{"formula": "Ti5VZn2", "sg": "I4/mmm", "xc": "DFT-r2SCAN", "g(E_F) [per eV per atom]": 0.75}
{"formula": "Mg5MnSe6", "sg": "C2/m", "xc": "DFT-r2SCAN", "average electron effective mass [m0]": 0.32}